First-principles data

Task: estimate the LDA result for Zr2AgIn (Cmmm, orthorhombic).
Answer: formation energy -0.3 eV/atom

Task: estimate the HISS result for WMoSi2C4 (P3m1, trigonal).
Answer: volume 11 Å³/atom